First-principles data

With r2SCAN ΔSCF on r2SCAN+rVV10 geometries, we obtain for an F atom (bonded to Al of the surface) of the adsorbed product of the step WF6 → WF5* + F* on Al(111) (clean surface) (coverage = 0.91/nm2) (remark: not checked against measurements; the product may have lower forms) a F 1s binding energy shift relative to F bonded to W in gas-phase WF6 (work function of the adsorbate-free surface added) of -5.67 eV, a F 1s BE shift, initial-state part (adsorbate-free surface WF added, reference: F bonded to W in gas-phase WF6) of -3.57 eV and a F 1s BE shift due to final-state effects, referenced to F bound to W in WF6 vapor (WF of the adsorbate-free surface added to the BE) of -2.10 eV.
With RPBE, we obtain for interstitial C next to a vacancy of Ru in Ru (P63/mmc) (remark: not checked against measurements) a formation energy relative to the most stable C site of 1.78 eV.
Calculations on the reaction Ni(CO)4 → Ni(CO)3* + CO (neutral ligand's displacement) on β-phase Si3N4(0001) with surface group densities of 6.0 nm⁻² (NH2) and 6.0 nm⁻² (NH) (1.50 nm² simulation cell) with transition-state theory on HSE06-D3(BJ)//r2SCAN+rVV10 (remark: not checked against measurements) yield a decadic logarithm of the rate per available site in 1/s, from the gas phase over the barrier, at 1 Torr and 100 °C of -4.8, a decadic logarithm of the rate per available site in 1/s, from the gas phase over the barrier, at 1 Torr and 200 °C of -3.1, a decadic logarithm of the rate per available site in 1/s, from the gas phase over the barrier, at 1 Torr and 300 °C of -2.0, a decadic logarithm of the rate per available site in 1/s, from the gas phase over the barrier, at 1 Torr and 400 °C of -1.2, a log10[k(100 °C)/s⁻¹], starting from the adsorbed state of 1.1 and a log10[k(200 °C)/s⁻¹], starting from the adsorbed state of 3.9.
Calculations on a Pca2_1 Hf0.5Zr0.5O2 (101) slab in vacuum (8 cation layers) (P ∥ c, alternating Hf/Zr planes, 3 NH3(ads)/37 Å² on each face) with r2SCAN+rVV10 (remark: not checked against measurements; it may have no barrier to the lower form; only metastable) yield an average cation Bader charge in cation layer 7 (counted from the positive polar surface) of 2.66 e and an average cation Bader charge in cation layer 8 (counted from the positive polar surface) of 2.63 e.
With r2SCAN+rVV10, we obtain for the etch step CH3F(g) → CH3 (on 1 As) + F (on 1 Ga) (CH3F breaking its C-F bond) on bare In0.5Ga0.5As(110) (1.46 nm² cell) (remark: not checked against measurements; the alloy is an ordered stand-in) an E_act (adsorbed reactants → TS) of 0.65 eV, an energy of the transition state with respect to the infinitely separated reactants of 0.17 eV and an activation energy of the reverse reaction of 1.71 eV.
Calculations on Co(CH2CHCH2)(CO)3 adsorbed on the Co/Si-terminated (100) surface of CoSi precovered with Co at 20.5 nm⁻² (periodic surface cell of 1.56 square nanometres) with rev-vdW-DF2 (remark: this method missed its lab check on clean surfaces; an adsorbed state may be short-lived; it may split as it lands) yield an adsorption energy ΔE_ads (exothermic negative) of -4.10 eV.
With r2SCAN+rVV10, we obtain for the etch step (*Si)3Si(CH3) + HF(g) → (*Si)2SiF(CH3) + *SiH (HF breaking the Si-Si back bond) on Si(111), with one H on each top Si atom (1.15 nm² cell) (remark: not checked against measurements) an adsorption energy E_ads before reaction (negative = exothermic) of -0.17 eV and a product energy relative to the separated reactants of -0.21 eV.
With CCSD(T)//ωB97X-D3(BJ), we obtain for the gas-phase DEA channel P(NCO)3 + e⁻ → P(NCO)2 + NCO⁻ (remark: not checked against measurements) an E_th (thermochemical, 0 K) of 0.10 eV.